{"formula": "SrPd₂Ga₃", "sg": "P6/mmm, hexagonal", "case": "(101̄0) face", "xc": "DFT-r2SCAN", "adsorption energy of whole H2S in r2SCAN [eV]": -0.58}
{"formula": "DyPdTl", "sg": "P-62m", "case": "(11-21) surface", "xc": "DFT-r2SCAN", "adsorption energy of whole H2S in r2SCAN [eV]": -0.70}
{"formula": "half-Heusler CePdBi", "case": "(100) face", "xc": "DFT-r2SCAN", "adsorption energy of whole H2S in r2SCAN [eV]": -0.59}
{"formula": "Pt₂GaSi₂", "sg": "P6₃/mmc, hexagonal", "case": "(0001) face", "xc": "DFT-r2SCAN", "adsorption energy of whole H2S in r2SCAN [eV]": -0.27}
{"formula": "MnPd₄", "sg": "I4/m, tetragonal", "case": "(121) face", "xc": "DFT-r2SCAN", "adsorption energy of whole H2S in r2SCAN [eV]": -0.78}
{"formula": "Pd₄Au₃Zn", "sg": "I4/mmm, tetragonal", "case": "(114) face", "xc": "DFT-r2SCAN", "adsorption energy of whole H2S in r2SCAN [eV]": -0.79}
{"formula": "ThPdGa₅", "sg": "P4/mmm, tetragonal", "case": "(112) face", "xc": "DFT-r2SCAN", "adsorption energy of whole H2S in r2SCAN [eV]": -0.65}
{"formula": "CrPd₆Te₂", "sg": "I4̄m2, tetragonal", "case": "(001) face", "xc": "DFT-r2SCAN", "adsorption energy of whole H2S in r2SCAN [eV]": -0.44}